Simulation summary

r²SCAN+D3(BJ) predicts that a 2D form of In₂O (two layers, parallel, In over O) has a work function of 4.26 eV.
MS2 predicts that ZrHfB₄ [P6/mmm] (1 + 1 superlattice) has a density of states within about 0.4 eV of the Fermi level of 0.100 states/eV per atom.
PBEsol gives ZrTiGe2O8 [P2/c] (2 + 2 superlattice) a volume of 11.1 Å³/atom.
MACE-MPA-0 (machine-learned potential) predicts that BiIn₂CuPd [P3m1] has an elastic constant C44 of 12.93 GPa, a highest zone-centre vibration of the computed cell of 139.6 cm⁻¹, a Poisson's ratio (Hill average) of 0.405, a longitudinal speed of sound in a polycrystal of 2.984 km/s, a transverse speed of sound in a polycrystal of 1.190 km/s and an elastic Debye temperature of 143.2 K.